Crystal & Space group & System & Method & Remark & Substitution energy E$_{sub}$ [eV] \\
\hline
tetragonal Ga$_{2}$Se$_{2}$Te & I4$_{1}$md, tetragonal & Al atom occupying a Ga lattice site, 1 in 12 & PET-OMat-S (machine-learned potential) & - & -0.56 \\
triclinic Pb$_{3}$CdSSe$_{3}$ & P1, triclinic & Ga atom occupying a Cd lattice site, 1 in 4 & r2SCAN+rVV10 & doubtful: it includes the strain energy of another functional's geometry & 1.11 \\
Cu10Sn3 & P63/m & Bi substituting for Sn, 1 in 6 & PET-MAD-S 1.6 (machine-learned potential) & - & 0.91 \\
orthorhombic PbO$_{2}$ (lead dioxide) & Pnnm, orthorhombic & S atom occupying an O lattice site, 1 in 16 & HSE06 hybrid DFT & - & 2.27 \\